When polar Pca2₁ HfO2 with cation-site fractions of 6.25% Ca and 6.25% Mo (σ = 0, Hf28Ca2Mo2O64 SQS (one configuration), monodomain, direction 1 = longest axis, direction 3 = +P defined from the fluorite structure) is calculated with PBEsol (remark: not checked against measurements), the piezoelectric constant d33 is -2.2 pm/V, the piezoelectric constant d31 is -4.9 pm/V, the piezoelectric constant d32 is -2.0 pm/V, the piezoelectric constant d15 is -3.4 pm/V, the piezoelectric constant d24 is 9.0 pm/V and the piezoelectric constant d33,f of a clamped film (along c) is -4.21 pm/V.
When wurtzite AlN co-doped with Mg (4.17% of cation sites) and Ge (4.17% of cation sites) (no applied stress, one SQS realization with cell contents Al44Mg2Ge2N48, uniformly poled (one domain)) is calculated with r2SCAN+rVV10 (remark: this method missed its lab check), the piezoelectric constant d33 is 5.1 pm/V, the piezoelectric constant d31 is -2.1 pm/V, the piezoelectric constant d15 is -2.7 pm/V and the piezoelectric constant d33,f of a clamped film (along c) is 3.95 pm/V.
When wurtzite GaN with Ti on 12.5% of the cation sites and compensating vacancies on 4.17% of the cation sites (stress-free, one quasi-random Ga40Ti6N48 cell, single domain) is calculated with r2SCAN (remark: the same calculation in r2SCAN+rVV10 missed its lab check), the piezoelectric constant d33 is 3.8 pm/V, the piezoelectric constant d31 is -1.5 pm/V, the piezoelectric constant d15 is -2.6 pm/V and the piezoelectric constant d33,f of a clamped film (along c) is 2.83 pm/V.
We ran PBEsol on Pca2₁ HfO2 with 12.5% Fe on cation sites, compensated by vacancies on 3.12% of O sites (σ = 0, Hf28Fe4O62 SQS (one configuration), monodomain, direction 1 = longest axis, direction 3 = +P defined from the fluorite structure) (remark: not checked against measurements; the gap is narrow, which makes responses unsure) and found that its piezoelectric constant d33 is -1.7 pm/V, its piezoelectric constant d31 is -3.7 pm/V, its piezoelectric constant d32 is -2.5 pm/V, its piezoelectric constant d15 is -2.5 pm/V, its piezoelectric constant d24 is 6.3 pm/V and its piezoelectric constant d33,f of a clamped film (along c) is -3.47 pm/V.
We ran r2SCAN on wurtzite GaN with Mg on 6.25% of the cation sites and W on 2.08% of the cation sites (stress-free, one quasi-random Ga44Mg3WN48 cell, single domain) (remark: the same calculation in r2SCAN+rVV10 missed its lab check) and found that its piezoelectric constant d33 is 3.0 pm/V, its piezoelectric constant d31 is -1.5 pm/V, its piezoelectric constant d15 is -2.9 pm/V and its piezoelectric constant d33,f of a clamped film (along c) is 2.18 pm/V.
We ran r2SCAN on wurtzite AlN co-doped with Be (16.7% of cation sites) and Si (16.7% of cation sites) (no applied stress, one SQS realization with cell contents Al32Be8Si8N48, uniformly poled (one domain)) (remark: the same calculation in r2SCAN+rVV10 missed its lab check) and found that its piezoelectric constant d33 is 3.9 pm/V, its piezoelectric constant d31 is -1.4 pm/V, its piezoelectric constant d15 is -1.3 pm/V and its piezoelectric constant d33,f of a clamped film (along c) is 3.12 pm/V.
When wurtzite GaN co-doped with Zn (4.17% of cation sites) and Ta (2.08% of cation sites) (no applied stress, one SQS realization with cell contents Ga45Zn2TaN48, uniformly poled (one domain)) is calculated with r2SCAN+rVV10 (remark: this method missed its lab check), the piezoelectric constant d33 is 2.9 pm/V, the piezoelectric constant d31 is -1.5 pm/V, the piezoelectric constant d15 is -3.2 pm/V and the piezoelectric constant d33,f of a clamped film (along c) is 2.13 pm/V.
We ran r2SCAN+rVV10 on wurtzite Al0.67Sc0.33N co-doped with Zn (8.33% of cation sites) and Si (8.33% of cation sites) (no applied stress, one SQS realization with cell contents Al24Sc16Si4Zn4N48, uniformly poled (one domain)) (remark: this method missed its lab check) and found that its piezoelectric constant d33 is 22.6 pm/V, its piezoelectric constant d31 is -8.2 pm/V, its piezoelectric constant d15 is -3.0 pm/V and its piezoelectric constant d33,f of a clamped film (along c) is 12.11 pm/V.
When Ca-doped, O-deficient Pca2_1 ZrO2 with Ca on 3.12% of cation sites and O vacancies on 1.56% (charge-compensating) plus 1.56% (uncompensated) of the O sites (σ = 0, Zr31CaO62 SQS (one configuration), monodomain, direction 1 = longest axis, direction 3 = +P defined from the fluorite structure) is calculated with LDA (remark: not checked against measurements), the piezoelectric constant d33 is -4.3 pm/V, the piezoelectric constant d31 is 1.5 pm/V, the piezoelectric constant d32 is -3.3 pm/V, the piezoelectric constant d15 is -0.4 pm/V, the piezoelectric constant d24 is 10.3 pm/V and the piezoelectric constant d33,f of a clamped film (along c) is -4.95 pm/V.
We ran PBEsol on wurtzite Al0.67Sc0.33N with Ca on 4.17% of the cation sites and Si on 4.17% of the cation sites (stress-free, one quasi-random Al28Sc16Si2Ca2N48 cell, single domain) (remark: the same calculation in r2SCAN+rVV10 missed its lab check) and found that its piezoelectric constant d33 is 27.4 pm/V, its piezoelectric constant d31 is -10.2 pm/V, its piezoelectric constant d15 is -3.3 pm/V and its piezoelectric constant d33,f of a clamped film (along c) is 13.32 pm/V.
When polar orthorhombic (Pca21) Hf0.75Zr0.25O2 with uncompensated vacancies on 4.69% of the O sites (stress-free, one quasi-random Hf24Zr8O61 cell, single domain, axis 1 the long one and 3 along the polarization as counted from fluorite) is calculated with r2SCAN+rVV10 (remark: not checked against measurements), the piezoelectric constant d33 is -3.7 pm/V, the piezoelectric constant d31 is -1.5 pm/V, the piezoelectric constant d32 is -2.0 pm/V, the piezoelectric constant d15 is -1.9 pm/V, the piezoelectric constant d24 is 6.9 pm/V and the piezoelectric constant d33,f of a clamped film (along c) is -4.84 pm/V.
We ran r2SCAN on the polar Pca2₁ phase of ZrO2 with 3.12 cat.% Ti (σ = 0, Zr31TiO64 SQS (one configuration), monodomain, direction 1 = longest axis, direction 3 = +P defined from the fluorite structure) (remark: not checked against measurements) and found that its piezoelectric constant d33 is -2.3 pm/V, its piezoelectric constant d31 is -6.7 pm/V, its piezoelectric constant d32 is -3.4 pm/V, its piezoelectric constant d15 is -5.9 pm/V, its piezoelectric constant d24 is 8.0 pm/V and its piezoelectric constant d33,f of a clamped film (along c) is -4.86 pm/V.
We ran HSE06 on Al-doped, O-deficient Pca2_1 ZrO2 with Al on 6.25% of cation sites and O vacancies on 1.56% (charge-compensating) plus 3.12% (uncompensated) of the O sites (σ = 0, Zr30Al2O61 SQS (one configuration), monodomain, direction 1 = longest axis, direction 3 = +P defined from the fluorite structure) (remark: not checked against measurements) and found that its piezoelectric constant d33 is -1.4 pm/V, its piezoelectric constant d31 is -1.5 pm/V, its piezoelectric constant d32 is -1.9 pm/V, its piezoelectric constant d15 is -2.0 pm/V, its piezoelectric constant d24 is 13.5 pm/V and its piezoelectric constant d33,f of a clamped film (along c) is -2.48 pm/V.
We ran PBEsol on wurtzite AlN with Zn on 8.33% of the cation sites and Zr on 8.33% of the cation sites (stress-free, one quasi-random Al40Zn4Zr4N48 cell, single domain) (remark: the same calculation in r2SCAN+rVV10 missed its lab check) and found that its piezoelectric constant d33 is 9.2 pm/V, its piezoelectric constant d31 is -3.7 pm/V, its piezoelectric constant d15 is -3.7 pm/V and its piezoelectric constant d33,f of a clamped film (along c) is 6.29 pm/V.
When wurtzite GaN co-doped with Zn (16.7% of cation sites) and Hf (16.7% of cation sites) (no applied stress, one SQS realization with cell contents Ga32Zn8Hf8N48, uniformly poled (one domain)) is calculated with PBEsol (remark: the same calculation in r2SCAN+rVV10 missed its lab check), the piezoelectric constant d33 is 9.3 pm/V, the piezoelectric constant d31 is -3.7 pm/V, the piezoelectric constant d15 is -3.6 pm/V and the piezoelectric constant d33,f of a clamped film (along c) is 6.09 pm/V.
When wurtzite-type Al0.67Sc0.33N doped with beryllium on 4.17% of the cation sites and oxygen on 4.17% of the anion sites (no applied stress, one SQS realization with cell contents Al30Sc16Be2N46O2, uniformly poled (one domain)) is calculated with PBEsol (remark: the same calculation in r2SCAN+rVV10 missed its lab check), the piezoelectric constant d33 is 30.7 pm/V, the piezoelectric constant d31 is -10.7 pm/V, the piezoelectric constant d15 is -2.3 pm/V and the piezoelectric constant d33,f of a clamped film (along c) is 15.83 pm/V.